DFT results

Q: What does DFT (PBEsol) give for NiFe2 (Fm-3m)?
A: The density of states within about 0.2 eV of the Fermi energy is 1.149 states/eV per atom, the spin polarisation in the vicinity of the Fermi level is -71.43 % and the maximum local spin moment is 2.723 μ_B.

Q: What does PBE+D3(BJ) give for VPtTe4 (P2/m)?
A: The density of states within about 0.2 eV of the Fermi energy is 0.587 states/eV per atom, the spin polarisation in the vicinity of the Fermi level is 46.52 % and the maximum local spin moment is 1.548 μ_B.